Simulation summary

When wurtzite BeTe in P63mc (-2.25% biaxial strain in the (0001) plane) is calculated with GFN1-xTB (tight binding), the ΔE vs. the undeformed cell is 15.07 meV/atom and the direction-averaged in-plane stress σip (positive for tension) is -5.200 GPa.
We ran GFN1-xTB (tight binding) on Al5PAs3Sb in Imm2 (-1.2% biaxial strain in the (001) plane) and found that its ΔE vs. the undeformed cell is 1.684 meV/atom and its direction-averaged in-plane stress σip (positive for tension) is -1.028 GPa.
We ran LDA on alpha-KHF2 ([110] axis strained uniaxially by +0.75%) and found that its ΔE vs. the undeformed cell is 0.143 meV/atom and its uniaxial normal stress (compression negative) is 0.491 GPa.
When beta-PbF2 (biaxial ε∥ = +1.2%, (001) plane) is calculated with GGA-PBE, the ΔE vs. the undeformed cell is 1.635 meV/atom and the direction-averaged in-plane stress σip (positive for tension) is 1.259 GPa.
When ZrPtS4 in P2/m (uniaxially strained by +3% along [001], zero transverse strain) is calculated with MACE-MPA-0+D3(BJ) (machine-learned potential), the ΔE vs. the undeformed cell is 5.085 meV/atom and the uniaxial normal stress (compression negative) is 2.501 GPa.
We ran PET-OMAD-S (machine-learned potential) on Si2C3 in I-4m2 ([110], [001] shear strain component = +5.4%) and found that its ΔE vs. the undeformed cell is 19.47 meV/atom and its shear stress σs is 12.21 GPa.
When wurtzite ZnSe ([0001] axis strained uniaxially by -0.8%) is calculated with LDA, the ΔE vs. the undeformed cell is 0.464 meV/atom and the uniaxial normal stress (compression negative) is -0.851 GPa.
We ran SevenNet-l3i5+D3(BJ) (machine-learned potential) on ordered Ta0.5Nb0.5VO5 in Amm2 (biaxial ε∥ = +3%, (001) plane) and found that its ΔE vs. the undeformed cell is 13.90 meV/atom and its direction-averaged in-plane stress σip (positive for tension) is 4.590 GPa.
We ran PET-OMAD-S (machine-learned potential) on Ag5CuSn2 in Pmm2 (biaxial ε∥ = -2%, (100) plane) and found that its ΔE vs. the undeformed cell is 5.210 meV/atom and its direction-averaged in-plane stress σip (positive for tension) is -2.691 GPa.
We ran GGA-PBEsol on RbAgO in I4/mmm (-1.5% biaxial strain in the (001) plane, other dimensions held) and found that its ΔE vs. the undeformed cell is 2.751 meV/atom and its direction-averaged in-plane stress σip (positive for tension) is -1.168 GPa.
When GeSi5 in Imm2 ([001] axis strained uniaxially by +1%) is calculated with CHGNet 0.3.0 (machine-learned potential), the ΔE vs. the undeformed cell is 0.296 meV/atom and the uniaxial normal stress (compression negative) is 0.464 GPa.
When CdTi2SnO6 in R3 ([0001], [11-20] shear strain component = +3.6%) is calculated with GGA-PBEsol, the ΔE vs. the undeformed cell is 1.593 meV/atom and the shear stress σs is 1.127 GPa.
When ordered Sn0.5Si0.5O2 in Cmmm (biaxial ε∥ = -1%, (001) plane) is calculated with GGA-PBEsol, the ΔE vs. the undeformed cell is 2.836 meV/atom and the direction-averaged in-plane stress σip (positive for tension) is -4.342 GPa.
We ran LDA on a sheet of ZrS2 (under an in-plane biaxial strain of -1%) and found that its ΔE vs. the undeformed cell is 2.404 meV/atom and its average in-plane stress σ2D (+ tensile, − compressive) is -1.051 N/m.
When ordered CdSe0.5S0.25Te0.25 in Pmm2 ([100] axis strained uniaxially by -1.5%) is calculated with Stillinger-Weber (force field), the ΔE vs. the undeformed cell is 1.456 meV/atom and the uniaxial normal stress (compression negative) is -1.094 GPa.
We ran GGA-PBEsol on Cs2PtC2 in P-3m1 ([0001] axis strained uniaxially by +3%) and found that its ΔE vs. the undeformed cell is 20.39 meV/atom and its uniaxial normal stress (compression negative) is 7.403 GPa.